DFT results

SbInO3 in Pnma, No. 62 by GW (G₀W₀@r²SCAN) → calculated direct gap Eg,dir 3.059 eV